Computed values

* Nb<sub>3</sub>Si<sub>2</sub> (P4/mbm, No. 127), Mn<sub>Nb</sub> defect (6-fold site), sublattice concentration 1/18: vdW-DF2 electronic density of states near the Fermi level (within about 0.4 eV) 0.590 states/eV per atom, spin polarisation in the vicinity of the Fermi level -0.44 %, total spin magnetic moment of the cell 3.357 μ_B, largest local magnetic moment (spin contribution) 2.833 μ_B
* Sr2Pd3Ge (R-3m), neutral Ge vacancy, 24-atom cell: MVS electronic density of states near the Fermi level (within about 0.4 eV) 0.368 states/eV per atom
* Ni<sub>2</sub>AgIn (P-3m1, No. 164), Mg<sub>In</sub> defect (6-fold site), sublattice concentration 1/9: DFT-HSE06 electronic density of states near the Fermi level (within about 0.4 eV) 0.443 states/eV per atom
* ordered Hf<sub>0.75</sub>Ti<sub>0.25</sub>N (C2/m, No. 12), C<sub>N</sub> defect (site 1 of 5), sublattice concentration 1/24: BEEF-vdW electronic density of states near the Fermi level (within about 0.4 eV) 0.362 states/eV per atom
* Ta3Ir (Pm-3n), Hf substituting for Ta, 1 in 24: DFT-PBEsol electronic density of states near the Fermi level (within about 0.4 eV) 0.540 states/eV per atom
* Zr3MoSi2 (Pmc21), Mn substituting for Mo, 1 in 4: DFT-PBEsol electronic density of states near the Fermi level (within about 0.4 eV) 0.749 states/eV per atom, spin polarisation in the vicinity of the Fermi level -0.42 %, total spin magnetic moment of the cell 1.35 μ_B, largest local magnetic moment (spin contribution) 2.575 μ_B
* ordered Hf<sub>0.5</sub>Zr<sub>0.5</sub>V<sub>2</sub> (F-43m, No. 216), neutral Va<sub>Hf</sub> defect, supercell of 24 atoms: r2SCAN+SOC electronic density of states near the Fermi level (within about 0.4 eV) 1.349 states/eV per atom
* AuAg<sub>3</sub>In<sub>8</sub> (Pm-3m, No. 221): DFT-PBEsol electronic density of states near the Fermi level (within about 0.4 eV) 0.354 states/eV per atom